Calculated properties

At the MACE-MPA-0 (machine-learned potential) level, a (010)-oriented ordered Ga$_{0.75}$Al$_{0.25}$P$_{0.5}$As$_{0.5}$ surface [Cm, no. 8] (6.0 Å film) shows a surface energy γ of 0.67 J/m^2. According to DFT (PBEsol), the (100) surface of Zn6SeTe5 [C2] (6.4 Å film) has a surface energy γ of 0.36 J/m^2.